{"formula": "a-Si3N4 with 4.3 NH2/nm² and 4.3 NH/nm²", "case": "reaction [C5H7O2]* + Ru(dmbd)(CO)3 → [C5H7O2]Ru(dmbd)(CO)2* + CO (Ru(dmbd)(CO)3 = tricarbonyl(2,3-dimethylbutadiene)ruthenium) at a full inhibitor layer of acetylacetone (enol) (bound by Hacac + NH2* → C5H7O2* + NH3; 3.4 per nm²), 1.16 nm² surface unit cell", "xc": "HSE06-D3(BJ)//r²SCAN+rVV10", "remark": "not checked against measurements; its edge-sharing tetrahedra may be unusually reactive; one patch of a glass that a learned potential made; the slab has a lower form", "energy of the adsorbed products relative to the separated reactants [eV]": 0.50, "reaction energy between isolated reactants and isolated products [eV]": 0.73}
{"formula": "the reaction NH2* + O* → NH* + OH* on Ru(10-15)", "xc": "r²SCAN+rVV10//rev-vdW-DF2", "remark": "not checked against measurements", "energy change of the surface reaction, each species adsorbed on its own [eV]": 0.34}
{"formula": "the reaction SiH2OC(CF3)(CHC(CF3)(O))* → hfac* + SiH2* on Ir(211)", "case": "hfac: hexafluoroacetylacetonate", "xc": "RPBE//rev-vdW-DF2", "remark": "not checked against measurements; a pose with a barely broken bond is lower", "energy change of the surface reaction, each species adsorbed on its own [eV]": -0.45}
{"formula": "surface reaction MoO2Cl2(ads) + BH2(ads) → MoO2Cl(ads) + BH2Cl(ads) on Mo(111)", "xc": "rev-vdW-DF2", "remark": "this method puts whole depositions too far uphill", "energy change of the surface reaction, each species adsorbed on its own [eV]": 0.50}
{"formula": "the reaction SiHN(CH3)2* → N(CH3)2* + SiH* on Si-terminated NbSi2(10-12)", "xc": "rev-vdW-DF2", "remark": "not checked against measurements", "energy change of the surface reaction, each species adsorbed on its own [eV]": -0.43}
{"formula": "bare TiN(100)", "case": "reaction [C4H9S]* + MoCl5 → Cl* + [C4H9S]MoCl4* at a full inhibitor layer of butanethiol (bound by BuSH → C4H9S* + ½ H2; 5.6 per nm²), 1.78 nm² cell", "xc": "optB88-vdW//r²SCAN+rVV10", "remark": "not checked against measurements; in the adsorbed product the ligand only bridges to the surface; other bonds change too; the reference layer relaxed to a lower form", "energy of the adsorbed products relative to the separated reactants [eV]": 0.47}
{"formula": "low-cristobalite SiO2(101) carrying 4.9 single (Q³) SiOH groups per 100 Å²", "case": "reaction O-SiHCl2* + NH2 → O-SiCl2* + NH3 (hydrogen abstraction by a radical; following O-H* + SiHCl3 → O-SiHCl2* + HCl; the grafted Si is bonded to one O of the surface), 1.63 nm² surface cell", "xc": "RPBE//r²SCAN+rVV10", "remark": "not checked against measurements", "reaction energy with reactants and products at infinite separation [eV]": -0.90, "energy of reaction with all products still adsorbed, relative to the isolated reactants [eV]": -0.86, "ΔE for desorption of the volatile product [eV]": -0.04}
{"formula": "a-WO3 surface (4.1 OH nm⁻²) representing the native oxide of tungsten", "case": "reaction Ru(PhEt)(Et-chd) → Ru(PhEt)* + Et-chd (Ru(PhEt)(Et-chd) = (1-ethyl-1,4-cyclohexadiene)(ethylbenzene)ruthenium), 1.46 nm² surface unit cell", "xc": "r²SCAN+rVV10", "remark": "not checked against measurements; its electronic state is in doubt; may be too low, as electrons probably enter the slab's coarsely sampled conduction band; one patch of a glass that a learned potential made", "reaction energy between isolated reactants and isolated products [eV]": -0.26}
{"formula": "splitting of surface-bound HCO into surface-bound CO and one hydrogen adatom on the (001) face of beta-Mo2N terminated by molybdenum and nitrogen", "xc": "RPBE//rev-vdW-DF2", "remark": "not checked against measurements", "energy change of the surface reaction, each species adsorbed on its own [eV]": -0.23}
{"formula": "breakup of surface-bound SiH3Br into surface-bound SiH2Br and H fragments on (021)-oriented, Si-terminated C49 TiSi2 (crystal axes chosen so that a < c < b)", "xc": "rev-vdW-DF2", "remark": "not checked against measurements", "energy change of the surface reaction, each species adsorbed on its own [eV]": -1.11}
{"formula": "*C2H6 → *C2H5 + *H over Rh(211)", "xc": "RPBE//rev-vdW-DF2", "remark": "not checked against measurements", "energy change of the surface reaction, each species adsorbed on its own [eV]": -0.07}
{"formula": "Si(100)-(2×1):F with one F on each dimer atom", "case": "etch step (*Ge)2SiF2 + F(g) → (*Ge)SiF3 + *Ge• (F• breaking the Si-Ge back bond, from the Si side; once the site has reacted with 1 F2; Ge in place of three of the site's Si neighbours), surface unit cell of 1.18 nm²", "xc": "HSE06-D3(BJ)//r²SCAN+rVV10 with a CCSD(T) cluster correction", "remark": "not checked against measurements; the path was followed in a higher electronic state", "reaction energy referenced to the separated reactants [eV]": -4.06}
{"formula": "decomposition TiI2* → TiI* + I* over Al-terminated γ-TiAl(110)", "xc": "rev-vdW-DF2", "remark": "this method puts whole depositions too far uphill", "energy change of the surface reaction, each species adsorbed on its own [eV]": 0.63}
{"formula": "SiH3N(CH3)2* dissociation to N(CH3)2* and SiH3* on the silicon-terminated hexagonal MoSi2(10-11) surface", "xc": "RPBE//rev-vdW-DF2", "remark": "not checked against measurements", "energy change of the surface reaction, each species adsorbed on its own [eV]": -0.73}
{"formula": "bare W(110)", "case": "reaction HfCp2Cl2 → Hf(C5H5)2Cl* + Cl* (HfCp2Cl2 = dichlorobis(cyclopentadienyl)hafnium) at a full inhibitor layer of acetic acid (bound by AcOH → C2H3O2* + ½ H2; 7.4 per nm²), less one molecule per cell,, 1.48 nm² cell", "xc": "optB88-vdW//r²SCAN+rVV10", "remark": "not checked against measurements; a product has no bond to the surface, and might desorb; the inhibitors move aside, over an unknown barrier", "energy of the adsorbed products relative to the separated reactants [eV]": 0.42}
{"formula": "reaction Cu(iPr-amd)* → Cu* + iPr-amd* on Cu(111)", "case": "iPr-amd: N,N'-diisopropylacetamidinate", "xc": "RPBE//rev-vdW-DF2", "remark": "this method puts whole depositions too far uphill", "energy change of the surface reaction, each species adsorbed on its own [eV]": 0.36}
{"formula": "monoclinic HfO2(-111) ALD starting surface with 2.3 terminal hydroxyls and 2.3 bridging hydroxyls (OH) per nm²", "case": "reaction O-H* + O-Hf(OH)3* → (O)2Hf(OH)2* + H2O (condensation; following O-H* + HfCl4 → O-HfCl3* + HCl and then O-HfCl3* + H2O → O-HfCl2(OH)* + HCl and then O-HfCl2(OH)* + H2O → O-HfCl(OH)2* + HCl and then O-HfCl(OH)2* + H2O → O-Hf(OH)3* + HCl; the grafted Hf is bonded to two O and one OH of the surface), surface cell area 1.31 nm²", "xc": "rev-vdW-DF2//r²SCAN+rVV10", "remark": "not checked against measurements", "reaction energy including product desorption [eV]": 1.72, "surface reaction energy excluding product desorption [eV]": 0.65, "energy cost of desorbing the gaseous product from the surface [eV]": 1.07}
{"formula": "amorphous InGaZnO4 surface with an OH density of 6.9 nm⁻²", "case": "reaction O-H* + O-Hf(NMe2)3* → (O)2Hf(NMe2)2* + HNMe2 (later ligand exchange; following O-H* + Hf(NMe2)4 → O-Hf(NMe2)3* + HNMe2; the grafted Hf is bonded to one O and one OH of the surface), surface cell area 1.16 nm²", "xc": "rev-vdW-DF2//r²SCAN+rVV10", "remark": "not checked against measurements; may be largely strain; one patch of a glass that a learned potential made; other bonds change too", "reaction energy including product desorption [eV]": 0.01, "surface reaction energy excluding product desorption [eV]": -0.80, "energy cost of desorbing the gaseous product from the surface [eV]": 0.82}
{"formula": "non-crystalline SiCN hydrogenated to 39 at.% H (cell formula Si36N22C28H54)", "case": "reaction Si-C + HCl → Si-Cl + H-C of one molecule with one Si-C bond, one representative 1.85 Å bond forming angles of 106°, 110° and 116° at C, with 1 H, 1 N and 2 C substituents on the attacked Si and 1 H and 3 Si on the leaving C", "xc": "rev-vdW-DF2 on r²SCAN+rVV10 geometries", "remark": "the same calculation in r2SCAN+rVV10 missed its lab check on reaction energies; the glass is a bond-switching model", "reaction energy relative to the gas-phase molecule and the pristine glass (negative = exothermic) [eV]": 0.87}
{"formula": "dissociation of adsorbed CH into C* and H* on Ni(111)", "xc": "optB88-vdW//rev-vdW-DF2", "remark": "not checked against measurements", "energy change of the surface reaction, each species adsorbed on its own [eV]": 0.48}